Calculated properties

## AlMe3 adsorbed on 4H-SiC(000-1), with one H on each top C atom, molecular adsorption, coverage 1.02 nm⁻²
HSE06-D3//r2SCAN+rVV10 results
remark: not checked against measurements
E_ad with ½ E(Al2Me6) as the gas-phase reference: -0.07 eV

## H(ads) on the Ru (0001) facet, H areal density 1.7 nm⁻², minimum-energy site
RPBE on rescaled rev-vdW-DF2 geometries results
remark: the same calculation in rev-vdW-DF2 missed its lab check on pure metals
dissociative adsorption energy of gaseous H2 per H atom (negative for exothermic adsorption): -0.47 eV

## AlMe2Cl adsorbed on amorphous Al2O3 with 7.2 F per nm², molecular adsorption, coverage 0.90 nm⁻²
ωB97M-V//r2SCAN+rVV10 results
remark: not checked against measurements; one small patch, and a learned potential made the glass; the surface is metastable, as it has a lower form; a bond of the surface opens
ΔE_ads relative to ½ [Al(CH3)2Cl]2(g): -1.28 eV

## AlMe3 adsorbed on Si(111), with one Cl on each top Si atom, coverage 0.87 per nm², intact
RPBE-D3//r2SCAN+rVV10 results
remark: not checked against measurements; at best metastable, as a reacted form is lower in r2SCAN+rVV10
E_ad with ½ E(Al2Me6) as the gas-phase reference: 0.07 eV

## one He atom on free-standing monolayer 1H-MoS2 with one S vacancy in the upper face
RPBE-D3(0) on r2SCAN+rVV10 geometries results
remark: r2SCAN+rVV10 missed its lab check on the few such cases measured
adsorption energy (in its physisorption well on the upper side, negative if bound): -0.031 eV

## AlCl3(ads) on bare β-phase Mo2N(001), molecular adsorption, coverage 0.69 nm⁻²
r2SCAN+rVV10 results
remark: this method missed its lab check; the surface is metastable, as it has a lower form
E_ads (vs. ½ Al2Cl6): -2.60 eV

## H-covered InN(0001) surface, reaction GaCH3(g) → GaCH3* (adsorption of a growth species), 0.75 ML H coverage, 1.30 nm² surface cell
RPBE//r2SCAN+rVV10 results
remark: not checked against measurements
adsorption energy E_ads (negative if bound): -1.65 eV

## one CH4 molecule on free-standing graphene with a single-ring six-atom vacancy cluster edged by 6 C-H groups (one H per rim carbon)
HSE06-D3(BJ) on r2SCAN+rVV10 geometries results
remark: r2SCAN+rVV10 missed its lab check on the few such cases measured
adsorption energy E_ads in the physisorbed state (negative when bound): -0.174 eV